When dissociation of adsorbed SiF₂CH₃ into SiFCH₃* and F* on Si-terminated NiSi₂(111) is calculated with rev-vdW-DF2, the d(Si–F) at the transition state for the bond being cleaved is 1.88 Å, the imaginary frequency of the transition state (magnitude, rigid slab) is 73 1/cm, the net QTAIM charge on the adsorbate in the transition state is -0.34 e and the change in forward activation energy on including zero-point energy is -0.03 eV.
When the reaction SiFN(CH3)2* → SiN(CH3)2* + F* on Si-terminated TaSi2(10-12) is calculated with rev-vdW-DF2, the d(Si–F) at the transition state for the bond being cleaved is 1.79 Å, the imaginary frequency of the transition state (magnitude, rigid slab) is 108 1/cm, the net QTAIM charge on the adsorbate in the transition state is -0.49 e and the change in forward activation energy on including zero-point energy is -0.06 eV.
When the reaction SiHF3* → SiHF2* + F* on Ir(211) is calculated with rev-vdW-DF2 (remark: it probably has a faster way to split; DFT didn't follow the whole path), the d(Si–F) at the transition state for the bond being cleaved is 2.67 Å, the imaginary frequency of the transition state (magnitude, rigid slab) is 76 1/cm, the net QTAIM charge on the adsorbate in the transition state is -0.23 e and the change in forward activation energy on including zero-point energy is -0.05 eV.
When the dissociation of adsorbed SiH₂F₂ into adsorbed SiH₂F and adsorbed F on the Si-terminated (021) surface of C49-TiSi₂ (indexed with a < c < b) is calculated with rev-vdW-DF2, the d(Si–F) at the transition state for the bond being cleaved is 1.93 Å, the imaginary frequency of the transition state (magnitude, rigid slab) is 175 1/cm, the net QTAIM charge on the adsorbate in the transition state is -0.71 e and the change in forward activation energy on including zero-point energy is -0.04 eV.
We ran rev-vdW-DF2 on dissociation of adsorbed SiF₃ into SiF₂* and F* on Si-terminated Mo₃Si(110) and found that its d(Si–F) at the transition state for the bond being cleaved is 2.72 Å, its imaginary frequency of the transition state (magnitude, rigid slab) is 37 1/cm, its net QTAIM charge on the adsorbate in the transition state is -0.85 e and its change in forward activation energy on including zero-point energy is -0.03 eV.
We ran rev-vdW-DF2 on SiFN(CH₃)₂* → SiN(CH₃)₂* + F* on the Si-terminated (101̄1) surface of hexagonal MoSi₂ and found that its d(Si–F) at the transition state for the bond being cleaved is 1.80 Å, its imaginary frequency of the transition state (magnitude, rigid slab) is 101 1/cm, its net QTAIM charge on the adsorbate in the transition state is -0.29 e and its change in forward activation energy on including zero-point energy is -0.05 eV.
We ran rev-vdW-DF2 on dissociation of adsorbed SiFN(CH₃)₂ into SiN(CH₃)₂* and F* on Si-terminated CoSi₂(111) and found that its d(Si–F) at the transition state for the bond being cleaved is 2.19 Å, its imaginary frequency of the transition state (magnitude, rigid slab) is 146 1/cm, its net QTAIM charge on the adsorbate in the transition state is -0.30 e and its change in forward activation energy on including zero-point energy is -0.04 eV.